Computed values

an O vacancy with added F near the interface of monoclinic HfO2(001) on amorphous SiO2, 1.5 Å into the monoclinic HfO2 from interface 1 | r2SCAN (remark: one site in one model; a lower state of another sort isn't counted; not checked against measurements) | binding energy (positive if bound) relative to interstitial F 3.4 Å into the monoclinic HfO2 (Fermi level at the VBM of monoclinic HfO2) 4.44 eV | binding energy (positive if bound) relative to interstitial F 3.4 Å into the monoclinic HfO2 (Fermi level at mid-gap of monoclinic HfO2) 4.44 eV